Calculated properties

## wurtzite aluminum nitride (space group P6₃mc), Sb at the N position, charge +2, spin 1, about Cs symmetry, nucleus: Al with 3 N at 1.83 to 1.86 Å and 1 Sb at 2.48 Å, 2.48 Å from the atom with the most spin, mean of 2 alike
PBEsol on HSE06 geometries results
remark: the isotropic part lacks core polarization
isotropic ²⁷Al hyperfine coupling a: 4.25 MHz
axial ²⁷Al hyperfine coupling b (A∥ = a + 2b): 5.20 MHz

## bond scission in HCOOH* to give HCO* and OH* on Mo(321) with a pre-existing N(CH₃)₂ adlayer of density 3.6 nm⁻², slab cell with a surface area of 1.11 nm²
r2SCAN+rVV10//rev-vdW-DF2 results
remark: not checked against measurements
reaction energy (each species adsorbed separately): -1.87 eV

## amorphous Zr₂Al₂O₇ network, one N2 molecule, at one cell's bottleneck, in a ring of 1 Al, 3 Zr and 4 O atoms, centred 1.84 Å from the nearest atom of the undisturbed glass, closest contact N to O 2.18 Å
rev-vdW-DF2 on r2SCAN+rVV10 geometries results
remark: not checked against measurements; a learned potential made the glass; bonds of the glass change; for the intact gas, which may also react with the glass; the gas is partly an ion, which semilocal DFT favours; the barrier is only a lower bound for its path; a lower path may be missing
barrier to permeation (highest point of the easiest path through the glass, relative to the free gas): 4.83 eV
barrier to diffusion (highest point of the easiest path through the glass, relative to the lowest site): 3.69 eV

## dimer-reconstructed Si(100)-(2×1) surface with each dimer atom capped by one I, etch step F(g) → F (on its neighbour Si), with none of the surface's bonds parted (the first reaction of F• near the Si-Si dimer bond of (*Si)2(*SiI)SiI), 1.18 nm² slab cell
r2SCAN+rVV10 results
remark: not checked against measurements; includes the strain of a crowded layer; its electronic state is in doubt
reaction energy (from the separated reactants to the product): -2.95 eV

## amorphous InGaZnO4 (cooled at 270 K/ps), In atom (bonded to 7 O; 3.67 Å from the defect) at an O vacancy with one H 3.0 Å away (charge -1; as H on metal; the missing O was bonded to 1 In, 1 Ga and 1 Zn; the metals nearest to the vacant site are Zn at 1.6 Å, In at 2.0 Å, Ga at 2.5 Å, Zn at 3.1 Å and Zn at 3.5 Å)
HSE06 on r2SCAN geometries results
remark: such values missed their lab check, which had only other elements; a learned potential made the glass; it may ionize in a larger cell; metals trap two of the electrons, and in HSE06 such forms are almost never as stable as charge +1; includes a lasting rearrangement of the glass; the sign means little, as η is near 1
quadrupole coupling C_Q of ¹¹⁵In: 111 MHz

## anatase titanium dioxide, Al at the Ti position, total magnetization (μB): 1 for q = 0, 0 for q = -1
HSE06 + one-dimensional multiphonon theory results
remark: the same atoms are lower as another defect; the host also self-traps holes; from an extrapolated curve; near or past the s-wave limit, so it only shows fast capture; such values missed their lab check badly, and real capture can be far faster
direct multiphonon capture cross-section at 300 K (hole capture at charge -1): 2.6e-14 cm²
direct multiphonon capture cross-section at 150 K (hole capture at charge -1): 4.6e-14 cm²
direct multiphonon capture cross-section at 450 K (hole capture at charge -1): 2e-14 cm²
direct multiphonon capture coefficient at 300 K (hole capture at charge -1): 2.5e-07 cm³/s
activation energy of the capture cross-section near 300 K (hole capture at charge -1): -0.02 eV

## bare Pd(111) surface, ordered monolayer of the phosphonic acid C4H11O3P (R-PO(OH)2 → RPO3H* + ½ H2, R = butyl), areal density 4.36 nm⁻², 2-molecule supercell
rev-vdW-DF2 results
remark: not checked against measurements; r2SCAN+rVV10's magnetism here may be an artefact
reaction energy per molecule (from the uncoated surface and the gas, negative if favourable): -1.21 eV
reaction energy per area (from the uncoated surface and the gas, negative if favourable): -5.3 eV/nm²
work function of the uncoated surface: 5.56 eV

## alpha-aluminum oxide, As at the O position, total magnetization (μB): 0 for q = +5, 1 for q = +4
HSE results
remark: it has rearranged away from the named sites; an unsure charge correction; such values missed their lab check
relaxation energy (charge +5, from the geometry of charge +4): 1.26 eV
Huang Rhys factor (charge +5, from the geometry of charge +4): 21
effective phonon energy (charge +5, along the +5/+4 configuration coordinate): 50 meV
relaxation energy (charge +4, from the geometry of charge +5): 1.29 eV
Huang Rhys factor (charge +4, from the geometry of charge +5): 21
effective phonon energy (charge +4, along the +5/+4 configuration coordinate): 52 meV

## HZO (HfZrO₄) (space group Pc), Mg-W pair (Mg_Hf–W_Hf), polar orthorhombic phase, Hf and Zr in alternate (001) planes, charge -1, spin 1/2, about C1 symmetry, nucleus: Mg with 6 O at 2.07 to 2.26 Å, part of the defect, 3.64 Å from the atom with the most spin
HSE results
remark: the isotropic part lacks core polarization
isotropic ²⁵Mg hyperfine coupling a: 0.01 MHz
axial ²⁵Mg hyperfine coupling b (A∥ = a + 2b): -0.10 MHz

## m-hafnia, Si-Cu pair (Si_Hf–Cuᵢ), charge 0, spin 1/2, about C1 symmetry, nucleus: O with 1 Cu at 2.02 Å and 3 Hf at 2.13 to 2.22 Å, 2.02 Å from the atom with the most spin
HSE results
principal ¹⁷O hyperfine value (smallest in size): -29.5 MHz
principal ¹⁷O hyperfine value (middle in size): -29.8 MHz
principal ¹⁷O hyperfine value (largest in size): -56.0 MHz
core-polarization part of the isotropic ¹⁷O hyperfine coupling: 6.73 MHz

## 4H-silicon carbide, Cu at the Si position, 4H polytype, Si(h) site, q = -2, 1 unpaired electron, no phonon-carrier scattering, directionally averaged
PBEsol (partly with r2SCAN force constants) + T-matrix and Boltzmann transport results
remark: the same calculation in r2SCAN missed its lab check on dopants that give free carriers; the defect's scattering is probably a little low; leaves out scattering by the defect's spin or reorientation; rough, as its electronic state depends on the k-points; sensitive to a small gap between the defect's levels
lattice thermal conductivity at 300 K (1e17 defects/cm³): 421 W/(m K)
lattice thermal conductivity at 300 K (1e18 defects/cm³): 388 W/(m K)
lattice thermal conductivity at 300 K (1e19 defects/cm³): 283 W/(m K)
lattice thermal conductivity at 300 K (1e20 defects/cm³): 141 W/(m K)

## Al₂AsSb (space group P4̄m2), W interstitial, ordered phase of the alloy
HSE results
remark: a lower state may be missing; this method missed its lab check on levels
zero phonon line (hole capture at charge 0): 0.90 eV
relaxation energy (hole capture at charge 0): 0.12 eV
mean phonon energy (hole capture at charge 0): 35 meV
lower bound on the Huang Rhys factor (hole capture at charge 0): 3.3
classical barrier to nonradiative capture (hole capture at charge 0): 1.30 eV
emission peak if radiative (hole capture at charge 0): 0.78 eV

## diamond-cubic germanium (space group Fd3̄m), Mn at a substitutional site, at the measured lattice, charge -1, spin 2, about Cs symmetry, nucleus: Ge with 3 Ge at 2.42 to 2.46 Å and 1 Mn at 2.46 Å, 2.46 Å from the atom with the most spin, mean of 2 alike
HSE results
remark: the isotropic part lacks core polarization
principal ⁷³Ge hyperfine value (smallest in size): 5.98 MHz
principal ⁷³Ge hyperfine value (middle in size): 6.06 MHz
principal ⁷³Ge hyperfine value (largest in size): 8.53 MHz

## MgZnSe2 (space group P-4m2), Si on Mg's site, an ordered alloy
DD-RSH-CAM results
highest stable charge: 2 e
lowest stable charge: 0.00 e

## one Mg atom on free-standing monolayer 1H-MoSe2 with O in place of one Se of the upper face
rev-vdW-DF2 on r2SCAN+rVV10 geometries results
remark: not checked against measurements
barrier to pass through the sheet from where it lands (from above): 4.29 eV
barrier to pass through the sheet from where it lands (from below): 3.59 eV

## an adlayer of HfCp on Si-terminated HfSi(210) (axes b < c < a), 2.14 nm² cell
rev-vdW-DF2 results
remark: not checked against measurements; lies above a mixture of thinner and denser layers in rev-vdW-DF2
mean formation energy per adsorbate (1.4 per nm², against Hf(s), CH4(g) and H2(g)): 4.26 eV
mean formation energy per adsorbate (1.9 per nm², against Hf(s), CH4(g) and H2(g)): 4.29 eV
mean formation energy per adsorbate (2.3 per nm², against Hf(s), CH4(g) and H2(g)): 4.31 eV
mean formation energy per adsorbate (2.8 per nm², against Hf(s), CH4(g) and H2(g)): 4.28 eV

## clean InN(10-10), reaction Ga(C2H5)3(g) → Ga(C2H5)2* + C2H5* (dissociative adsorption; Ga(C2H5)2 goes to the N atom and C2H5 to the In atom) at two top atoms that face each other across a trough (bare In and bare N), 1.61 nm² cell
HSE06-D3(BJ)//r2SCAN+rVV10 results
remark: r2SCAN+rVV10 missed its lab check on barriers
activation barrier (from the adsorbed state): 0.07 eV
transition-state energy (relative to the separated reactants): -2.32 eV
reverse barrier: 0.30 eV

## F-43m ZnTe containing 5.6×10²⁰ cm⁻³ of In_Zn defects (3.12% of Zn sites), periodic impurity array (q = 0), undoped r2SCAN+rVV10 latt. params., w/o SOC
r²SCAN results
remark: not checked against measurements; its carriers are neither clearly free nor bound; the conduction band edge is ill-defined
shift on doping of the lowest level into which the conduction band edge splits (minority spin): -0.143 eV
spectral weight of the lowest level into which the conduction band edge splits (minority spin): 53 %
shift on doping of the second-lowest level into which the conduction band edge splits (minority spin): 0.076 eV
spectral weight of the second-lowest level into which the conduction band edge splits (minority spin): 45 %

## amorphous InGaZnO_x (In/Ga/Zn molar ratio 2/1/3), H atom (neighbours Ga at 1.57 Å (which has 3 O), Zn at 1.99 Å (4 O); nearest O at 2.41 and 2.82 Å) at an O vacancy holding one H (charge +1; as H on metal; the missing O was bonded to 1 Ga and 2 Zn; nearest metals Ga at 1.8 Å, Zn at 1.9 Å, Zn at 2.1 Å, Zn at 2.9 Å and Ga at 3.3 Å)
HSE06 on r2SCAN geometries results
remark: such values missed their lab check, which had only other elements; a learned potential made the glass
quadrupole coupling C_Q of ²H: 0.088 MHz
field-gradient asymmetry η: 0.10

## polar orthorhombic (Pca21) ZrO2 with uncompensated vacancies on 3.12% of the O sites, (001) film at +2% biaxial strain, Zr32O62 cell, uniform polarization reversal with oxygen crossing the cation planes, through Pbcm
r²SCAN results
remark: not checked against measurements
switching barrier: 127.9 meV per formula unit
energy of the reversed state relative to the start, with the dopants left in place: 2.0 meV per formula unit
spontaneous polarization (half the charge switched along c): 69.3 μC/cm²

## α-cristobalite SiO2(101) with 4.9 single silanols per nm², band of the bend of OH bonded to Si (mixed with the Si-O stretch of OH bonded to Si; motion of the slab's own bonds; the higher in wavenumber of 2 such; one mode per cell) at the reacting site after the step O-SiMe3* + [AlMe2(OiPr)]2 → O-Al2Me3(OiPr)2* + SiMe4 (earlier: SiMe3(NMe2) binds at O-H and loses NMe2 as HNMe2), 1.6 nm² cell
rev-vdW-DF2 results
remark: such values missed their lab check in r2SCAN+rVV10; the product may have lower forms
harmonic wavenumber: 950 cm-1

## Si₂N₂O on (001) silicon, Si dangling bond (backed by three Si, a centre of the Pb family) with added OH near the interface, 0.9 Å on the silicon side of interface no. 1
HSE results
remark: one site in one model; the site was built around H, so may be tight; a lower structure may be missing; its depth differs with its charge; not checked against measurements
binding energy (positive if bound) relative to a free OH radical (charge 0 before and after): 4.13 eV
binding energy (positive if bound) relative to a free OH radical (Fermi level at the VBM of Si): 4.00 eV
binding energy (positive if bound) relative to a free OH radical (Fermi level at mid-gap of Si): 4.13 eV
binding energy (positive if bound) relative to a free OH radical (Fermi level at the CBM of Si): 4.10 eV

## zincblende indium phosphide (space group F4̄3m), Si-vacancy pair (Si_In–V_P), charge 0, atom: In with 3 P at 2.61 to 2.68 Å and 1 In at 3.04 Å, 2.0 Å from the defect
PBEsol ΔSCF on r2SCAN geometries results
remark: such values missed their lab check, which had only other elements; one k-point can split like atoms by about 0.3 eV
core-level In 3d binding-energy shift (relative to the perfect crystal): -0.17 eV

## amorphous ternary oxide containing indium and zinc in a mole ratio of 1 to 5, Zn atom (bonded to 4 O at 1.95 to 1.99 Å), quenched structure 3, no defects
r2SCAN with semicore states results
remark: such values missed their lab check; a learned potential made the glass
quadrupole coupling C_Q of ⁶⁷Zn: 20.4 MHz

## carbon (C) (space group Fd3̄m), Mg-Si pair (Mg_C–Si_C), charge -1, spin 1/2, about Cs symmetry, nucleus: C with 4 C at 1.49 to 1.58 Å, 2.2 Å from the atom with the most spin, mean of 2 alike
DD-PBE0 on HSE06 geometries results
isotropic ¹³C hyperfine coupling a: 37.9 MHz
axial ¹³C hyperfine coupling b (A∥ = a + 2b): 1.55 MHz
net spin on the atom (in its Voronoi cell): 0.019 electrons

## cubic gallium phosphide, Si-vacancy pair (Si_Ga–V_Ga), charge -2, atom: P with 1 Si at 2.22 Å and 2 Ga at 2.36 Å, 2.2 Å from the defect
PBEsol ΔSCF on r2SCAN geometries results
remark: such values missed their lab check, which had only other elements; one k-point can split like atoms by about 0.3 eV
core-level P 2p binding-energy shift (relative to the perfect crystal): -0.81 eV

## N₂H₄* → NH₂NH* + H* on Rh(111) precovered with 1.3 hfac nm⁻², 1.57 nm² cell, hfac: hexafluoroacetylacetonate
rev-vdW-DF2 results
remark: this method missed its lab check on clean surfaces' barriers; the clean surface's cell may differ in width
energy of the transition state less that on the clean surface, both relative to the gas: -0.35 eV

## amorphous InGaZnO_x (In/Ga/Zn molar ratio 1/3/6), Zn atom (bonded to 4 O; 2.85 Å from the defect) at an O vacancy holding one H (charge +1; as H on metal; the missing O was bonded to 1 In, 1 Ga and 2 Zn; nearest metals Zn at 1.9 Å, Zn at 2.0 Å, Ga at 2.4 Å, In at 2.4 Å and Zn at 2.9 Å)
HSE06 on r2SCAN geometries results
remark: such values missed their lab check; a learned potential made the glass
quadrupole coupling C_Q of ⁶⁷Zn: 30.4 MHz

## Ga atom inserted into amorphous TiN, initial guess: largest voids, structure relaxed, mean across sites
PBEsol on r2SCAN geometries results
remark: not checked against measurements; a learned potential made the glass; an estimate, as the glass settled further at some sites; the glass settled further at some sites
solution energy (against bulk Ga): 1.19 eV

## m-zirconium dioxide, Al-vacancy pair (Al_Zr–V_O), charge 0, spin 1/2, on the O site with 3 Zr at a mean 2.09 Å, about C1 symmetry, nucleus: Zr with 6 O at 2.04 to 2.29 Å, 3.45 Å from the atom with the most spin
PBEsol on HSE06 geometries results
remark: hardly checked against measurements for such a metal; the orbital term is left out, and may be large; the isotropic part lacks core polarization
axial ⁹¹Zr hyperfine coupling b (A∥ = a + 2b): -11.1 MHz

## bixbyite indium(III) oxide, Au at the In position, In site with O coordination number 6 and average bond distance 2.18 Å, supercell moment 1 μB for charge +1, 0 μB for charge 0, metastable atomic arrangement for charge 0
HSE results
remark: one charge is never the lowest (negative U)
transition level above valence band (+1/0): 1.60 eV
transition level below conduction band (+1/0): 1.00 eV

## ZnSe (F-43m) with I on 1.56% of the Se sites (3.4×10²⁰ cm⁻³), periodic array of neutral dopants, at the undoped r2SCAN lattice, no spin-orbit coupling
TASK on r2SCAN geometries results
remark: not checked against measurements
dopant scattering potential for electrons (rms matrix element times cell volume, between states 0.48 Å⁻¹ apart and 0.94 eV from the band edge): 40 eV Å³